Calculations on gaseous PtO(CH3)2(CO) with ωB97M-V//ωB97X-D3(BJ) yield a multiplicity of the electronic ground state of 1. Calculations on gaseous MnCp(CO)2(NCMe)⁺ (cation of: (acetonitrile)dicarbonyl(cyclopentadienyl)manganese) with ωB97M-V//ωB97X-D3(BJ) yield a 2S+1 (ground state) of 2. With ωB97M-V//ωB97X-D3(BJ), we obtain for gaseous MoCl(NCMe)2⁻ (anion of: bis(acetonitrile)chloromolybdenum) a 2S+1 (ground state) of 1. With ωB97M-V//ωB97X-D3(BJ), we obtain for gaseous Ru(CH3O)2F3 (remark: a ground state's spin is unsure) a multiplicity of the electronic ground state of 2. With ωB97M-V//ωB97X-D3(BJ), we obtain for gaseous VH(NHMe)3⁺ (cation of: hydridotris(methylamido)vanadium) a 2S+1 (ground state) of 1. Calculations on gaseous Cr(OAc)3⁺ (cation of: tris(acetato)chromium) with ωB97M-V//ωB97X-D3(BJ) yield a 2S+1 (ground state) of 3. Calculations on gaseous RhCl3F3 with ωB97M-V//ωB97X-D3(BJ) (remark: a ground state's spin is unsure; a species has a lower, rearranged form) yield a multiplicity of the electronic ground state of 4. Calculations on gaseous RuO(CH2CHCHCH2)(CO)2 with ωB97M-V//ωB97X-D3(BJ) yield a multiplicity of the electronic ground state of 1. Calculations on gaseous Fe(dmbd)(CO)3⁺ (cation of: tricarbonyl(2,3-dimethylbutadiene)iron) with ωB97M-V//ωB97X-D3(BJ) yield a 2S+1 (ground state) of 2. With ωB97M-V//ωB97X-D3(BJ), we obtain for gaseous W(CH3)4Br a multiplicity of the electronic ground state of 2. Calculations on gaseous MnCp(CO)2(NCMe)⁻ (in loosely held pieces, anion of: (acetonitrile)dicarbonyl(cyclopentadienyl)manganese) with ωB97M-V//ωB97X-D3(BJ) yield a 2S+1 (ground state) of 2. Calculations on gaseous CoH(SiHCl2)Cl2 with ωB97M-V//ωB97X-D3(BJ) (remark: a species has a lower, rearranged form) yield a multiplicity of the electronic ground state of 4. With ωB97M-V//ωB97X-D3(BJ), we obtain for gaseous CoCp(PF3)⁻ (anion of: (cyclopentadienyl)(trifluorophosphine)cobalt) a 2S+1 (ground state) of 2.